[r2SCAN+rVV10] FeCp2 adsorbed on hydroxylated α-Al2O3(0001), with 15.3 bridging OH per nm², coverage 0.73 per nm², intact: shortest nonbonded distance from adsorbate H to surface O = 2.23 Å, largest change in Fe-C bond length on adsorption = 0.020 Å
[r²SCAN] alpha-quartz SiO2 (P3221), As on Si's site next to a vacancy of Si, charge -3, atom: O with 1 As at 1.61 Å, 1.6 Å from the defect: Bader charge of O (ground state) = -1.01 e, change in the Bader charge of O (from the perfect crystal) = 0.61 e
[r²SCAN] InGaZnO₄ with an amorphous structure, O vacancy (charge +1; the missing O was bonded to 2 In and 2 Zn; nearest metals In at 2.1 Å, Zn at 2.4 Å, In at 2.4 Å, Zn at 2.8 Å and Zn at 3.8 Å) (remark: not checked against measurements; a learned potential made the glass; it may ionize in a larger cell; this form is never the stable one in HSE06): standard deviation of the whole ESR pattern from In, Ga and H hyperfine splittings = 436.7 mT, standard deviation of the whole ESR pattern from In, Ga and H hyperfine splittings (without the nucleus that adds most) = 62.5 mT, participation ratio of the spin (as a share of a cell of about 170 atoms) = 0.066
[HSE] regular Al-O bond near the interface of Al2O3 on As-terminated In0.5Ga0.5As(001), 1.0 Å into the amorphous Al2O3 from interface 1, the upper As-terminated (001) face of In0.5Ga0.5As against Al2O3, total charge 0, reaction: Al-O + H2O → Al-OH + H-O (remark: one path at one site in one model; the bonds that change differ from those named; not checked against measurements): energy of the transition state relative to the neutral site alone and H2O in the gas = 1.53 eV, energy of the final state relative to the neutral site alone and H2O in the gas = -1.16 eV
[transition-state theory on r2SCAN+rVV10] Cu₂O(100) with 5.6 bridging OH/nm² (model of native copper oxide), reaction O-H* + Hf(NMe2)4 → O-Hf(NMe2)3* + HNMe2 (Hf(NMe2)4 = tetrakis(dimethylamido)hafnium) at a full inhibitor layer of bis(dimethylamino)dimethylsilane (bound by SiMe2(NMe2)2 + H* → SiC4H12N* + C2H7N; 1.4 per nm²), less one molecule per cell,, 1.43 nm² cell, gas at 10 Pa (remark: not checked against measurements; an unconfirmed saddle; with estimated vibrations): Arrhenius activation energy of the reaction from the adsorbed state (250 °C) = 0.09 eV, log10 of the prefactor of the reaction from the adsorbed state in s⁻¹ (250 °C) = 13.1, log10 of the rate constant of the reaction from the adsorbed state in s⁻¹ (250 °C) = 12.2, log10 of the reverse rate constant in s⁻¹ (250 °C) = 3.6, log10 of the reaction probability per collision (250 °C) = 0.0
[GGA-PBEsol] beta-trisilicon tetranitride, V_{N}-mediated P_{N} diffusion, path: the lowest for long-range travel along one line, charge +1 (remark: a rival form or path lies close; not checked against measurements): lowest principal value of the saddle's elastic dipole less the ground state's orientation average (positive if it expands the crystal) = -6.9 eV, middle principal value of the saddle's elastic dipole less the ground state's orientation average (positive if it expands the crystal) = 3.4 eV, highest principal value of the saddle's elastic dipole less the ground state's orientation average (positive if it expands the crystal) = 11.8 eV
[RPBE//rev-vdW-DF2] MoOCl₄* → MoCl₄* + O* on Mo(111) (remark: it probably has a faster way to split; only an estimate, as no saddle converged; a reactant or product has no intact minimum): energy of the transition state relative to the gas-phase reactant = -4.23 eV
[PBE0-D3(BJ)//ωB97X-D3(BJ)] dissociative electron attachment to gas-phase Si(SiH₃)₃ producing Si(SiH₃)₂⁻ and SiH₃ (remark: not checked against measurements): thermochemical threshold energy at 0 K = 0.65 eV
[PBE0-D3(BJ)] gaseous TeI (remark: spin-orbit coupling is treated only roughly): dipole moment = 0.36 D, HOMO energy = -6.23 eV, calculated HOMO-LUMO gap = 1.95 eV, zero-point energy = 1.3 kJ/mol, standard entropy at 298 K = 272 J/(mol K), harmonic wavenumber of the strongest infrared band = 225 cm-1
[LAK] LaIrGe3 (I4mm), r2SCAN structure: product ρλ of resistivity and mean free path (constant mean free path, along a) = 25.2 ×10⁻¹⁶ Ω m², product ρλ of resistivity and mean free path (constant mean free path, along c) = 17.3 ×10⁻¹⁶ Ω m², product ρλ of resistivity and mean free path (constant mean free path, from the conductivity's mean over directions) = 21.8 ×10⁻¹⁶ Ω m²
[optB88-vdW//rev-vdW-DF2] dissociation of adsorbed Si₂H₆ into adsorbed SiH₃SiH₂ and H on Si-precovered Ru(0001) (11.8 Si atoms per nm²), 1.02 nm² cell (remark: the same calculation in rev-vdW-DF2 missed its lab check on clean surfaces' barriers; the layer has a lower arrangement that the search missed): activation barrier from the adsorbed reactant = 0.26 eV, energy of the transition state relative to the gas-phase reactant = -0.19 eV
[rev-vdW-DF2//r2SCAN+rVV10] amorphous HfO2 with 6.7 OH per nm², after adsorbing 6.7 HCl per nm², reaction HCl(g) → HCl(surface, split or whole), 1.20 nm² cell (remark: not checked against measurements; a rebuilt layer, which a real surface needn't reach; one patch of a glass that a learned potential made): mean reaction energy (from zero up to this coverage) = -0.99 eV, mean reaction energy (from 5.0 per nm² up to this coverage) = -0.65 eV
[r2SCAN-D4//ωB97X-D3(BJ)] the gas-phase ion-pair formation e⁻ + Si(CH2tBu)(OMe)3 → Si(OMe)3⁻ + CH2tBu⁺ (rearranged) + e⁻ (remark: not checked against measurements): thermochemical threshold energy at 0 K = 8.91 eV
[ωB97X-D3(BJ)] gaseous HfCl2(NEtMe)⁺, singlet, rearranged, cation of: dichloro(ethylmethylamido)hafnium: Hirshfeld charge on the Hf atom = 0.86 e, Hirshfeld charge on each Cl atom = -0.11 e
[GGA-PBEsol] hydrogen-terminated silicon (100)-(2×1) with one hydrogen atom at each end of every dimer, band of the C-C stretch of CH3 bonded to C (mixed with the wag of CH2 bonded to C and Si; one mode per cell) at the reacting site after the step Si-H* + Si(nPr)Cl3 → Si-Si(nPr)Cl2* + HCl, 1.2 nm² cell (remark: the product may have lower forms): harmonic wavenumber = 1029 cm-1
[LAK on r2SCAN geometries] amorphous In-Ga-Zn oxide (In:Ga:Zn = 2:3:1), O atom (neighbours In at 2.06 Å (which has 6 O), In at 2.09 Å (4 O), In at 2.12 Å (6 O); 3.33 Å from the defect) at an O vacancy holding one H (charge 0; as H on metal; the missing O was bonded to 2 In and 2 Ga; nearest metals In at 1.7 Å, Zn at 1.8 Å, Ga at 2.2 Å, Ga at 3.2 Å and Ga at 3.6 Å) (remark: not checked against measurements; a learned potential made the glass; it may ionize in a larger cell; this form is never the stable one in HSE06): isotropic ¹⁷O hyperfine coupling = -54.8 MHz, principal ¹⁷O hyperfine value (smallest in size) = -44.9 MHz, principal ¹⁷O hyperfine value (middle in size) = -45.2 MHz, principal ¹⁷O hyperfine value (largest in size) = -74.2 MHz
[transition-state theory on optB88-vdW//r2SCAN+rVV10] hydroxylated wurtzite ZnO(0001) (5.6 bridging OH/nm²), tetrakis(dimethylamido)hafnium adsorbed, 1.08 nm² cell, gas at 10 Pa (remark: not checked against measurements; includes a rearrangement of the surface; the polar slab has an unscreened field): log10 of the equilibrium fractional coverage by the intact molecule, ignoring reactions (250 °C) = 0.0
[r2SCAN+rVV10] bare W(110) surface, reaction [S]* + HfCp(OMe)3 → OMe* + [S]Hf(C5H5)(OMe)2 (HfCp(OMe)3 = (cyclopentadienyl)trimethoxohafnium) at a full inhibitor layer of butanethiol (bound by BuSH → C4H9* + S* + ½ H2; 2.7 per nm²), 1.48 nm² cell (remark: not checked against measurements): reaction energy (from the separated reactants to the separated products) = 4.41 eV
[r2SCAN+rVV10] midpoint structure between the AbbA BccB and AbbA CaaC registries of R-stacked bilayer InSe, sites lettered from the bottom, anions in capitals, doped by two symmetric gates, carriers at 300 K, atoms held fixed (remark: not checked against measurements): electronic free energy relative to AbbA BccB stacking with 3×10¹³ electrons per cm² = 18.59 meV per unit cell
[r²SCAN] amorphous InGaZnO_x (In/Ga/Zn molar ratio 5/1/3), O atom (bonded to 1 In, 1 Ga and 1 Zn; 2.45 Å from the defect) at interstitial H (charge -1; as H on metal; nearest metals In at 2.0 Å, In at 2.1 Å, In at 2.3 Å, Zn at 2.8 Å and Ga at 3.4 Å) (remark: such values missed their lab check; a learned potential made the glass; usually not the lowest form at this charge): quadrupole coupling C_Q of ¹⁷O = 5.53 MHz, field-gradient asymmetry η = 0.71
[r²SCAN] disilicon dinitride oxide (Cmc2₁), gold-on-silicon substitution (Au_{Si}): distance from the Au atom to its nearest neighbour, N (charge -2) = 2.00 Å, displacement of the Au atom from the lattice site (charge -2) = 0.66 Å, distance from the Au atom to its nearest neighbour, O (charge -3) = 2.03 Å, displacement of the Au atom from the lattice site (charge -3) = 0.91 Å, distance from the Au atom to its nearest neighbour, Si (charge -5) = 2.21 Å, displacement of the Au atom from the lattice site (charge -5) = 1.07 Å
[CCSD(T)//PBE0-D3(BJ)] the gas-phase reaction IrF3 → IrF2 + F (remark: not checked against measurements; the program warned about an electronic state): reaction enthalpy at 298 K = 291.5 kJ/mol
[r²SCAN] aluminium(2 1 1) surface (Fm-3m), 15.5 Å slab, relaxed in the 1×1 cell, cut between atomic planes 0.81 Å apart, for the Al atom 1.45 Å below the outermost atom: outward displacement from the bulk site = 0.09 Å, lateral displacement from the bulk site = 0.02 Å, Bader charge = 0.11 e, shortest Al-Al distance = 2.776 Å
[ωB97X-D3(BJ)] gas-phase reaction Ru(chd)(CO)2 + C6H5OH → RuH(OC6H5)(chd)(CO)2, second reactant: a molecular model of a phenolic hydroxyl; surface modeled: an oxidised carbon mask, or a resist; chd: 1,3-cyclohexadiene: Hirshfeld charge on the Ru in the product = 0.34 e